Simulation summary

With HSE06 hybrid DFT, we obtain for interstitial Si in MgAl2O4 spinel (Fd-3m) (remark: the guest may have taken a host atom's site) a nearest-neighbour Si–O distance, charge state +4 of 1.76 Å.